[transition-state theory on HSE06-D3(BJ)//r2SCAN+rVV10] a-SiO2 slab with 4.1 surface OH per nm², reaction O-H* + Ru(dmbd)(CO)3 → O-Ru(CO)3(dmbd·H)* (Ru(dmbd)(CO)3 = tricarbonyl(2,3-dimethylbutadiene)ruthenium) at a full inhibitor layer of bis(dimethylamino)dimethylsilane (bound by SiMe2(NMe2)2 + H* → SiC4H12N* + C2H7N; 2.1 per nm²), supercell area 1.45 nm², p_gas = 10 Pa (remark: not checked against measurements; one patch of a glass that a learned potential made; the slab has a lower form; with estimated vibrations): log10 of the rate constant of the reaction from the adsorbed state in s⁻¹ (250 °C) = -16.7